Computed values

Au2 Se4 Si1 Sr1(100) (space group I222, #23), film thickness 13.1 Å by HISS → computed band gap 2.91 eV
Cl1 F2 Ge1 K1 (space group P21/m, #11) by PBEsol → lattice constant a 5.392 Å, lattice constant b 5.827 Å, lattice constant c 7.095 Å, density 2.871 g/cm³, mean distance to the nearest neighbour 2.139 Å, β of the conventional cell 106.0 °
F3 Ge3 O4 P1 (space group P1, #1), S incorporated on the O sublattice (S_{O}) (site 3 of 4), with 25% sulfur by PBEsol → computed widest gap near the Fermi level 3.185 eV, computed gap between filled and empty levels 3.185 eV
scheelite-type YVO4, Er incorporated on the Y sublattice (Er_{Y}), 1 in every 8 substituted by PBEsol → substitution energy 0.75 eV